Simulation summary

With r2SCAN with spin–orbit coupling, we obtain for orthorhombic ZrVFe (space group Amm2, no. 38) a spin part of the magnetisation of 0.18 T.